Simulation summary

Crystal	Case	Theory	d_TS(Ru–C) of the bond cleaved in the reaction [Å]	Lower bound on the imaginary frequency along the reaction coordinate at the transition state [1/cm]	ZPE correction to the transition-state energy, relative to the separated reactants [eV]
pristine NiAl(110)	reaction Ru(dmbd)(CO)3 → Ru(dmbd)(CO)2* + CO* (Ru(dmbd)(CO)3 = tricarbonyl(2,3-dimethylbutadiene)ruthenium), slab cell with a surface area of 0.92 nm²	r2SCAN+rVV10	2.52	44	-0.02